First-principles data

formula	symmetry	method	remark	highest Γ-point phonon frequency [cm-1]
YInSe2 (yttrium indium selenide)	R-3m	DFT-r2SCAN	without LO-TO splitting	200
InO(OH)	Pmn21	DFT-r2SCAN	without LO-TO splitting	2665